Calculated properties

gaseous Cu(acac)(NCMe), name: (acetonitrile)(acetylacetonato)copper; G0W0@ωB97X-D3(BJ)//ωB97X-D3(BJ) (remark: not checked against measurements); electron binding energy of occupied level 19, numbered downward from the highest with degenerate levels taken together 16.9 eV; electron binding energy of occupied level 20, numbered downward from the highest with degenerate levels taken together 18.4 eV; electron binding energy of occupied level 21, numbered downward from the highest with degenerate levels taken together 21.7 eV; electron binding energy of occupied level 22, numbered downward from the highest with degenerate levels taken together 23.1 eV; electron binding energy of occupied level 23, numbered downward from the highest with degenerate levels taken together 23.7 eV; electron binding energy of occupied level 24, numbered downward from the highest with degenerate levels taken together 25.8 eV